Computed values

With LAK on r²SCAN geometries, we obtain for an O atom (bonded to 2 In, 1 Ga and 1 Zn at 1.85 to 2.19 Å) in a-InGaZnO4 (quenched, defect-free, sample ID 2) (remark: such values missed their lab check; a learned potential made the glass) a ¹⁷O QCC (C_Q) of -2.18 MHz.